AlGaAs2 [P-4m2] by PBE -> lattice constant a 4.072 Å, unit cell dimension c 11.48 Å, crystal density 4.304 g/cm3, ⟨d_NN⟩ 2.487 Å, shortest interatomic distance d_min 2.483 Å
rock-salt BaS, N dopant on a S site (N_S), 25% N doping by PBE -> lattice constant a 6.349 Å, mean distance between the dopant and its 6 nearest neighbours 3.201 Å, ΔV_atom/V_atom -3.667 %
Ti₂PBr [P6̄m2, No. 187], Se dopant on a Br site (Se_Br), ε_biaxial = +2%, strain plane (0001) in the ordered-cell basis, Se doping level 11.1% by PBE -> lattice constant a 3.415 Å, unit cell dimension c 6.915 Å, mean distance between the dopant and its 6 nearest neighbours 2.688 Å, ΔV_atom/V_atom -0.921 %
Ga4AlSb5 [Imm2] by r2SCAN -> lattice constant a 4.352 Å, b lattice parameter 21.73 Å, unit cell dimension c 6.139 Å
PtPdSi₂ [P2₁/m, No. 11], Ag dopant on a Pt site (Ag_Pt), 12.5% Ag doping by PBEsol -> lattice constant a 5.566 Å, b lattice parameter 3.546 Å, unit cell dimension c 6.005 Å, mean distance between the dopant and its 10 nearest neighbours 2.693 Å, ΔV_atom/V_atom 0.614 %
Ge₃SSeTe [P3m1, No. 156] by PBEsol -> lattice constant a 3.953 Å, unit cell dimension c 9.845 Å
VMnSi₂ [P2₁, No. 4] by PBEsol -> lattice constant a 4.588 Å, b lattice parameter 4.601 Å, unit cell dimension c 4.589 Å, crystal density 5.557 g/cm3, ⟨d_NN⟩ 2.318 Å, interaxial angle β in the conventional cell 91.32 degrees
ZnHgSeTe [R3m, No. 160] by LDA -> lattice constant a 4.239 Å, unit cell dimension c 21.14 Å, crystal density 7.157 g/cm3, ⟨d_NN⟩ 2.560 Å, shortest interatomic distance d_min 2.526 Å
NbPSe [C2/m, No. 12] by PBEsol -> lattice constant a 5.906 Å, b lattice parameter 12.39 Å, unit cell dimension c 3.429 Å, crystal density 6.593 g/cm3, ⟨d_NN⟩ 2.509 Å, average bond length from Se to its 4 closest atoms 2.707 Å
AlGa₂P₂Sb [P3m1, No. 156], Sn dopant on a P site (Sn_P) (next to 1 Al and 3 Ga), sublattice concentration 1/8 by PBEsol -> lattice constant a 4.028 Å, unit cell dimension c 10.02 Å, mean distance between the dopant and its 4 nearest neighbours 2.553 Å, ΔV_atom/V_atom 2.531 %
In₃AlAs₃Bi [Amm2, No. 38], Si dopant on a Bi site (Si_Bi), sublattice concentration 1/4 by r2SCAN -> lattice constant a 4.248 Å, b lattice parameter 8.694 Å, unit cell dimension c 12.37 Å, mean distance between the dopant and its 4 nearest neighbours 2.533 Å, ΔV_atom/V_atom -2.442 %
Al₂InP₃ [I4̄m2, No. 119] by LDA -> lattice constant a 3.939 Å, unit cell dimension c 16.70 Å
AlInN₂ [Cm, No. 8], C dopant on a N site (C_N) (site 6 of 6), sublattice concentration 1/18 by r2SCAN -> lattice constant a 12.25 Å, b lattice parameter 3.286 Å, unit cell dimension c 7.980 Å, mean distance between the dopant and its 4 nearest neighbours 2.102 Å, ΔV_atom/V_atom 0.600 %
spinel Ga₂ZnO₄ [Fd3̄m, No. 227] by PBEsol -> lattice constant a 8.352 Å [lab value: a = 8.323 Å (spinel)]
Li₄Nb₃Ti [R3̄m, No. 166], -1% biaxial strain in the (111) plane by PBEsol -> lattice constant a 8.666 Å, unit cell dimension c 5.398 Å
K8LiAlP4 [C2/m], Ge substituting for P (8-fold site), 12.5% Ge by PBE -> lattice constant a 18.44 Å, b lattice parameter 5.700 Å, unit cell dimension c 9.972 Å, avg. dopant–NN distance 2.538 Å, ΔV_atom/V_atom 2.320 %
siderite (FeCO3) [R-3c], B substituting for C, 25% B by r2SCAN -> lattice constant a 4.693 Å, unit cell dimension c 14.90 Å, mean distance between the dopant and its 3 nearest neighbours 1.371 Å, ΔV_atom/V_atom -1.146 %
SnSiO₄ [C222₁, No. 20] by PBE -> lattice constant a 7.442 Å, b lattice parameter 7.450 Å, unit cell dimension c 7.577 Å
Au2PbP2 [Cmcm], Bi substituting for Pb, 1 in 6 by PBEsol -> lattice constant a 3.239 Å, b lattice parameter 11.37 Å, unit cell dimension c 11.21 Å, mean distance between the dopant and its 9 nearest neighbours 3.175 Å, ΔV_atom/V_atom 0.130 %
Ga₄CdAs₄Se [Cm, No. 8] by PBE -> lattice constant a 7.105 Å, b lattice parameter 4.105 Å, unit cell dimension c 17.18 Å
BiMn [P6₃/mmc, No. 194], Sb dopant on a Bi site (Sb_Bi), 6.25% Sb doping by LDA -> lattice constant a 4.125 Å, unit cell dimension c 5.468 Å, mean distance between the dopant and its 6 nearest neighbours 2.668 Å, ΔV_atom/V_atom -1.044 %
hexagonal Ta₂N [P3̄1m, No. 162] by PBE -> lattice constant a 5.316 Å, unit cell dimension c 4.961 Å [lab value: a = 5.255, c = 4.919 Å (trigonal)]
Sn₂ZnCdO₆ [R3, No. 146] by PBEsol -> lattice constant a 5.415 Å, unit cell dimension c 14.41 Å
Ga3Al3PSb5 [P3m1] by LDA -> lattice constant a 4.237 Å, unit cell dimension c 20.76 Å